When one adsorbed Cu atom at a B-type step (triangular microfacet) of Cu(111) with an alternating Cu–Ru step edge is calculated with PBEsol (remark: the same calculation in r2SCAN+rVV10 missed its lab check on barriers; the added element's arrangement is assumed), the terrace migration energy for hopping, upper terrace is 0.059 eV, the step-edge diffusion barrier (hopping along the step's foot) is 0.397 eV, the hopping barrier for interlayer transport down the step, measured from the upper-edge site is 0.381 eV, the ES barrier for descent by hopping, E_saddle(step) − E_saddle(terrace) is 0.107 eV, the interlayer diffusion barrier by the exchange (push-out) mechanism, from the upper step edge is 0.084 eV and the Ehrlich-Schwoebel (ES) barrier, exchange mechanism, as descent saddle minus terrace saddle is -0.190 eV.
When the reaction cyclo[C(C(C)(CH3))CHCHC(CH2)CHCH]* + O* → cyclo[C(C(C)(CH2))CHCHC(CH2)CHCH]* + OH* on Ru(0001) is calculated with harmonic transition-state theory on rev-vdW-DF2 (remark: this method missed its lab check on barriers; the barrier may be too low, as DFT didn't follow the whole path), the log10(kf/s⁻¹) at 200 °C, per site at unit coverages is -2.1, the log10(kf/s⁻¹) at 300 °C, per site at unit coverages is 0.5, the log10(kf/s⁻¹) at 400 °C, per site at unit coverages is 2.4 and the log10 of the reverse rate constant in s⁻¹ at 300 °C, per site at unit coverages is 7.1.